compound, symmetry, case, theory, result, expt.
HfSnO₄ (hafnium tin oxide), #13, -, hybrid DFT (HSE06), calculated minimum direct energy gap 5.26 eV; calculated band gap with SOC 5.21 eV, -
ZnNiMnO₄ (zinc nickel manganese oxide), #74, -, r²SCAN+U, net spin moment 0.14 μB/atom, "ZnNiMnO4 (spinel, Fd-3m): saturation moment per atom = 0.124 μB (4.2 K)"
intermetallic Y₂Zn₁₅Ga₂, #166, (101̄0) surface plane, DFT (r2SCAN), vacuum work function 4.28 eV, -
Gd2InSbO7, Imma, (101) surface, DFT (r2SCAN), surface energy γ 1.39 J m⁻², -
ordered Mg₀.₈Hg₀.₂S, #160, -, "an optimally tuned hybrid (PBE-based, with a spin-orbit correction)", excess of the minimum direct energy gap over E_g as predicted by the optimally tuned hybrid 0.00 eV, -
GaAsF6, R-3, -, r²SCAN+rVV10, calculated density 4.02 g/cm3; formation energy with respect to competing phases 405 meV/atom; energy of cohesion 3.60 eV atom⁻¹, -
intermetallic Sc₄Pd₃Cu, #123, -, DFT (r2SCAN), E_f -0.75 eV atom⁻¹, -
LiAg6F12, R-3, -, "Meep, on r²SCAN", WGP ER (λ = 193 nm) 3.0 dB; transmittance of the wire-grid polariser at a wavelength of 193 nm 69 %, -
intermetallic BaIrIn₆, #123, (101) surface plane, DFT (r2SCAN), surface energy γ 0.71 J m⁻², -
ZnInAlTe₄ (zinc indium aluminum telluride), #82, -, hybrid DFT (HSE06), calculated minimum direct energy gap 2.19 eV, -
Ca₄Au₅Ge₃ (calcium gold germanide), #8, -, r²SCAN+rVV10, net spin moment 0.00 μB/atom, -
Cu₂ZnO₄ (copper zinc oxide), #141, -, r²SCAN+U, compression modulus 99 GPa, -